Simulation summary

Calculations on Ti2O3(OH)2·2H2O (space group P2_1/m) with r2SCAN+rVV10 yield a magnetic moment of 0.00 μB/atom.
With r2SCAN+rVV10, we obtain for CsSrI3 (space group R-3) a magnetic moment of 0.00 μB/atom.
With rev-vdW-DF2, we obtain for Pb2HgO2Cl2 (space group C2/m) a magnetic moment of 0.00 μB/atom.
Calculations on TlAgTe2 (space group I-4m2) with r²SCAN yield a magnetic moment of 0.00 μB/atom.
Calculations on Li4In2H (space group Cmmm) with r2SCAN+rVV10 yield a magnetic moment of 0.00 μB/atom.
With r2SCAN+U, we obtain for ZnNiF6 (space group P312) a magnetic moment of 0.00 μB/atom.
Calculations on YRuSbO (space group P4/nmm) with r²SCAN yield a magnetic moment of 0.00 μB/atom.
Calculations on LaAcCl4F2 (space group P-6m2) with r2SCAN+rVV10 yield a magnetic moment of 0.00 μB/atom.
Calculations on LiBeF3 (space group Fmmm) with r2SCAN+rVV10 yield a magnetic moment of 0.00 μB/atom.
With r2SCAN+rVV10, we obtain for Hg4TaCl6 (space group P-31m) a magnetic moment of 0.00 μB/atom.
With HSE06, we obtain for BiCdO2I (space group P2_1/m) a magnetic moment of 0.00 μB/atom.
With PBEsol, we obtain for RePtAl2 (space group Fm-3m) a magnetic moment of 0.00 μB/atom.
Calculations on Mg2Cu2GeSi (space group P4mm) with r²SCAN yield a magnetic moment of 0.00 μB/atom.
With r²SCAN, we obtain for AgVS2 (space group P-6m2) a magnetic moment of 0.00 μB/atom.
With r2SCAN+rVV10, we obtain for CsBr2Cl (space group Pnma) a magnetic moment of 0.00 μB/atom.
Calculations on KICl2 (space group P6_3/mmc) with PBE yield a magnetic moment of 0.00 μB/atom.
With r2SCAN+rVV10, we obtain for MoIn10S2 (space group P3m1) a magnetic moment of 0.00 μB/atom.
Calculations on ScAlMoO6 (space group P312) with r2SCAN+U yield a magnetic moment of 0.00 μB/atom.
Calculations on BaZnAsF (space group P4/nmm) with r2SCAN+rVV10 yield a magnetic moment of 0.00 μB/atom.
With PBEsol, we obtain for Cs2VOF5 (space group I4mm) a magnetic moment of 0.00 μB/atom.
With r²SCAN, we obtain for YMgIn (space group P-62m) a magnetic moment of 0.00 μB/atom.
With r²SCAN, we obtain for Au2InPb2Bi (space group P-4m2) a magnetic moment of 0.00 μB/atom.
With HSE06, we obtain for SrCdO2 (space group I4_1/amd) a magnetic moment of 0.00 μB/atom.
Calculations on TlLaCdSe3 (space group Cmcm) with r²SCAN yield a magnetic moment of 0.00 μB/atom.